compound; space group; method; result
PtCr2O6; Pnnm; r2SCAN+U; "intraband plasma frequency 1.12 eV; RMS Fermi velocity 1.84 ×10⁵ m/s; figure of merit ρ_0λ 79.2 ×10⁻¹⁶ Ω m²; lowest free-carrier plasma energy 0.37 eV; ħω_p (max) 1.56 eV; figure of merit ρλ along the optimal transport axis 41.1 ×10⁻¹⁶ Ω m²"
Ba2Rh5Sb4; Fmmm; r2SCAN meta-GGA; "intraband plasma frequency 2.91 eV; RMS Fermi velocity 3.63 ×10⁵ m/s; figure of merit ρ_0λ 23.2 ×10⁻¹⁶ Ω m²; lowest free-carrier plasma energy 2.12 eV; ħω_p (max) 3.97 eV; figure of merit ρλ along the optimal transport axis 13.4 ×10⁻¹⁶ Ω m²"
Bi4PtNi; No. 10; r2SCAN+rVV10; "intraband plasma frequency 5.75 eV; RMS Fermi velocity 8.18 ×10⁵ m/s; figure of merit ρ_0λ 12.8 ×10⁻¹⁶ Ω m²; lowest free-carrier plasma energy 4.81 eV; ħω_p (max) 6.56 eV; figure of merit ρλ along the optimal transport axis 9.85 ×10⁻¹⁶ Ω m²"
Nb5ZrBa3O12; No. 129; r2SCAN meta-GGA; "intraband plasma frequency 2.58 eV; RMS Fermi velocity 5.28 ×10⁵ m/s; figure of merit ρ_0λ 39.8 ×10⁻¹⁶ Ω m²; lowest free-carrier plasma energy 0.59 eV; ħω_p (max) 3.14 eV; figure of merit ρλ along the optimal transport axis 27.0 ×10⁻¹⁶ Ω m²"
PdNbTi2; No. 123; r2SCAN meta-GGA; "intraband plasma frequency 5.00 eV; RMS Fermi velocity 4.09 ×10⁵ m/s; figure of merit ρ_0λ 8.86 ×10⁻¹⁶ Ω m²; lowest free-carrier plasma energy 4.38 eV; ħω_p (max) 6.05 eV; figure of merit ρλ along the optimal transport axis 6.52 ×10⁻¹⁶ Ω m²"
GaLa2Si; No. 38; r2SCAN meta-GGA; "intraband plasma frequency 2.66 eV; RMS Fermi velocity 3.90 ×10⁵ m/s; figure of merit ρ_0λ 29.8 ×10⁻¹⁶ Ω m²; lowest free-carrier plasma energy 1.77 eV; ħω_p (max) 3.65 eV; figure of merit ρλ along the optimal transport axis 16.6 ×10⁻¹⁶ Ω m²"
Zn4Ni3Sc2; No. 69; r2SCAN meta-GGA; "intraband plasma frequency 3.68 eV; RMS Fermi velocity 4.25 ×10⁵ m/s; figure of merit ρ_0λ 17.2 ×10⁻¹⁶ Ω m²; lowest free-carrier plasma energy 2.59 eV; ħω_p (max) 5.05 eV; figure of merit ρλ along the optimal transport axis 9.91 ×10⁻¹⁶ Ω m²"
Sn3Nb12Ta; No. 47; r2SCAN meta-GGA; "intraband plasma frequency 2.63 eV; RMS Fermi velocity 2.15 ×10⁵ m/s; figure of merit ρ_0λ 17.1 ×10⁻¹⁶ Ω m²; lowest free-carrier plasma energy 2.38 eV; ħω_p (max) 2.82 eV; figure of merit ρλ along the optimal transport axis 14.8 ×10⁻¹⁶ Ω m²"
AlInLaCa; No. 216; r2SCAN meta-GGA; "intraband plasma frequency 4.56 eV; RMS Fermi velocity 6.21 ×10⁵ m/s; figure of merit ρ_0λ 15.4 ×10⁻¹⁶ Ω m²"
Y4LaCa; No. 12; r2SCAN meta-GGA; "intraband plasma frequency 1.79 eV; RMS Fermi velocity 2.21 ×10⁵ m/s; figure of merit ρ_0λ 35.5 ×10⁻¹⁶ Ω m²; lowest free-carrier plasma energy 1.32 eV; ħω_p (max) 2.27 eV; figure of merit ρλ along the optimal transport axis 23.4 ×10⁻¹⁶ Ω m²"
Al2Zr5Te2; No. 64; r2SCAN meta-GGA; "intraband plasma frequency 1.69 eV; RMS Fermi velocity 2.41 ×10⁵ m/s; figure of merit ρ_0λ 45.7 ×10⁻¹⁶ Ω m²; lowest free-carrier plasma energy 1.47 eV; ħω_p (max) 1.99 eV; figure of merit ρλ along the optimal transport axis 33.8 ×10⁻¹⁶ Ω m²"
In2IrRhMg4; No. 187; r2SCAN meta-GGA; "intraband plasma frequency 5.29 eV; RMS Fermi velocity 6.25 ×10⁵ m/s; figure of merit ρ_0λ 12.4 ×10⁻¹⁶ Ω m²; lowest free-carrier plasma energy 4.52 eV; ħω_p (max) 5.63 eV; figure of merit ρλ along the optimal transport axis 11.6 ×10⁻¹⁶ Ω m²"
Zn4PdMg; No. 216; r2SCAN meta-GGA; "intraband plasma frequency 4.01 eV; RMS Fermi velocity 7.35 ×10⁵ m/s; figure of merit ρ_0λ 23.0 ×10⁻¹⁶ Ω m²"
Ti5Sb3P; No. 193; r2SCAN meta-GGA; "intraband plasma frequency 2.64 eV; RMS Fermi velocity 2.59 ×10⁵ m/s; figure of merit ρ_0λ 19.5 ×10⁻¹⁶ Ω m²; lowest free-carrier plasma energy 2.57 eV; ħω_p (max) 2.79 eV; figure of merit ρλ along the optimal transport axis 16.9 ×10⁻¹⁶ Ω m²"
Zn2Ag8Cu; No. 12; r2SCAN meta-GGA; "intraband plasma frequency 8.08 eV; RMS Fermi velocity 12.3 ×10⁵ m/s; figure of merit ρ_0λ 9.63 ×10⁻¹⁶ Ω m²; lowest free-carrier plasma energy 7.70 eV; ħω_p (max) 8.30 eV; figure of merit ρλ along the optimal transport axis 9.15 ×10⁻¹⁶ Ω m²"
Ag3La; No. 59; r2SCAN meta-GGA; "intraband plasma frequency 3.61 eV; RMS Fermi velocity 4.99 ×10⁵ m/s; figure of merit ρ_0λ 20.1 ×10⁻¹⁶ Ω m²; lowest free-carrier plasma energy 3.06 eV; ħω_p (max) 3.96 eV; figure of merit ρλ along the optimal transport axis 17.0 ×10⁻¹⁶ Ω m²"
Sr2LaCu3O7; Pmmm; r2SCAN meta-GGA; "intraband plasma frequency 2.15 eV; RMS Fermi velocity 3.49 ×10⁵ m/s; figure of merit ρ_0λ 39.5 ×10⁻¹⁶ Ω m²; lowest free-carrier plasma energy 0.59 eV; ħω_p (max) 3.15 eV; figure of merit ρλ along the optimal transport axis 19.8 ×10⁻¹⁶ Ω m²"
Sn3Rh2; No. 194; r2SCAN meta-GGA; "intraband plasma frequency 5.35 eV; RMS Fermi velocity 8.31 ×10⁵ m/s; figure of merit ρ_0λ 14.5 ×10⁻¹⁶ Ω m²; lowest free-carrier plasma energy 3.97 eV; ħω_p (max) 5.92 eV; figure of merit ρλ along the optimal transport axis 11.8 ×10⁻¹⁶ Ω m²"
ZnPd6Ca2B; No. 166; r2SCAN meta-GGA; "intraband plasma frequency 3.57 eV; RMS Fermi velocity 5.67 ×10⁵ m/s; figure of merit ρ_0λ 22.9 ×10⁻¹⁶ Ω m²; lowest free-carrier plasma energy 3.37 eV; ħω_p (max) 3.93 eV; figure of merit ρλ along the optimal transport axis 18.2 ×10⁻¹⁶ Ω m²"
AuPtPd4; No. 123; r2SCAN meta-GGA; "intraband plasma frequency 6.05 eV; RMS Fermi velocity 4.47 ×10⁵ m/s; figure of merit ρ_0λ 7.88 ×10⁻¹⁶ Ω m²; lowest free-carrier plasma energy 5.52 eV; ħω_p (max) 6.30 eV; figure of merit ρλ along the optimal transport axis 6.81 ×10⁻¹⁶ Ω m²"
Y2NiC4; Ibam; r2SCAN meta-GGA; "intraband plasma frequency 2.66 eV; RMS Fermi velocity 4.17 ×10⁵ m/s; figure of merit ρ_0λ 30.9 ×10⁻¹⁶ Ω m²; lowest free-carrier plasma energy 1.91 eV; ħω_p (max) 2.99 eV; figure of merit ρλ along the optimal transport axis 26.3 ×10⁻¹⁶ Ω m²"
CrMnFe2; P4mm; r2SCAN meta-GGA; "intraband plasma frequency 3.44 eV; RMS Fermi velocity 3.05 ×10⁵ m/s; figure of merit ρ_0λ 15.3 ×10⁻¹⁶ Ω m²; lowest free-carrier plasma energy 3.25 eV; ħω_p (max) 3.80 eV; figure of merit ρλ along the optimal transport axis 14.8 ×10⁻¹⁶ Ω m²"
hexagonal Laves phase Be2Fe; -; r2SCAN meta-GGA; "intraband plasma frequency 4.30 eV; RMS Fermi velocity 4.76 ×10⁵ m/s; figure of merit ρ_0λ 13.7 ×10⁻¹⁶ Ω m²; lowest free-carrier plasma energy 4.04 eV; ħω_p (max) 4.42 eV; figure of merit ρλ along the optimal transport axis 13.6 ×10⁻¹⁶ Ω m²"
Ni2GeP; No. 62; r2SCAN meta-GGA; "intraband plasma frequency 4.53 eV; RMS Fermi velocity 5.89 ×10⁵ m/s; figure of merit ρ_0λ 14.7 ×10⁻¹⁶ Ω m²; lowest free-carrier plasma energy 3.35 eV; ħω_p (max) 5.94 eV; figure of merit ρλ along the optimal transport axis 9.38 ×10⁻¹⁶ Ω m²"
Al16Ni3Zr4; No. 123; r2SCAN meta-GGA; "intraband plasma frequency 3.71 eV; RMS Fermi velocity 4.62 ×10⁵ m/s; figure of merit ρ_0λ 17.8 ×10⁻¹⁶ Ω m²; lowest free-carrier plasma energy 3.30 eV; ħω_p (max) 3.89 eV; figure of merit ρλ along the optimal transport axis 17.0 ×10⁻¹⁶ Ω m²"
Hf2TiRh3; P-3m1; r2SCAN meta-GGA; "intraband plasma frequency 5.84 eV; RMS Fermi velocity 4.45 ×10⁵ m/s; figure of merit ρ_0λ 6.83 ×10⁻¹⁶ Ω m²; lowest free-carrier plasma energy 5.71 eV; ħω_p (max) 6.10 eV; figure of merit ρλ along the optimal transport axis 6.34 ×10⁻¹⁶ Ω m²"
Co2YAs2; No. 139; r2SCAN meta-GGA; "intraband plasma frequency 4.22 eV; RMS Fermi velocity 5.77 ×10⁵ m/s; figure of merit ρ_0λ 16.4 ×10⁻¹⁶ Ω m²; lowest free-carrier plasma energy 3.75 eV; ħω_p (max) 5.02 eV; figure of merit ρλ along the optimal transport axis 11.7 ×10⁻¹⁶ Ω m²"
Bi2Au2Ba; No. 139; r2SCAN+rVV10; "intraband plasma frequency 5.57 eV; RMS Fermi velocity 8.82 ×10⁵ m/s; figure of merit ρ_0λ 15.7 ×10⁻¹⁶ Ω m²; lowest free-carrier plasma energy 2.00 eV; ħω_p (max) 6.68 eV; figure of merit ρλ along the optimal transport axis 11.4 ×10⁻¹⁶ Ω m²"
Zr3TiFe8; R3m; r2SCAN meta-GGA; "intraband plasma frequency 3.30 eV; RMS Fermi velocity 3.11 ×10⁵ m/s; figure of merit ρ_0λ 15.4 ×10⁻¹⁶ Ω m²; lowest free-carrier plasma energy 3.20 eV; ħω_p (max) 3.34 eV; figure of merit ρλ along the optimal transport axis 15.0 ×10⁻¹⁶ Ω m²"
Al4ScY5; No. 123; r2SCAN meta-GGA; "intraband plasma frequency 2.65 eV; RMS Fermi velocity 4.19 ×10⁵ m/s; figure of merit ρ_0λ 31.7 ×10⁻¹⁶ Ω m²; lowest free-carrier plasma energy 1.75 eV; ħω_p (max) 3.00 eV; figure of merit ρλ along the optimal transport axis 25.0 ×10⁻¹⁶ Ω m²"
Cr3NiRh4; I4/mmm; r2SCAN meta-GGA; "intraband plasma frequency 3.89 eV; RMS Fermi velocity 2.63 ×10⁵ m/s; figure of merit ρ_0λ 9.49 ×10⁻¹⁶ Ω m²; lowest free-carrier plasma energy 2.25 eV; ħω_p (max) 4.49 eV; figure of merit ρλ along the optimal transport axis 7.19 ×10⁻¹⁶ Ω m²"
Sc3MgZn; Cmcm; r2SCAN meta-GGA; "intraband plasma frequency 2.21 eV; RMS Fermi velocity 2.17 ×10⁵ m/s; figure of merit ρ_0λ 26.0 ×10⁻¹⁶ Ω m²; lowest free-carrier plasma energy 1.78 eV; ħω_p (max) 2.43 eV; figure of merit ρλ along the optimal transport axis 21.3 ×10⁻¹⁶ Ω m²"